rhombohedral Cu3Se3Y (R-3) by r2SCAN shifted to the HSE06 gap → refractive index at long wavelengths 2.97, electronic permittivity 8.83, refractive index at 589 nm 3.49, birefringence at long wavelengths 0.140, birefringence at 589 nm 0.307, onset of direct absorption at 1 per μm 2.24 eV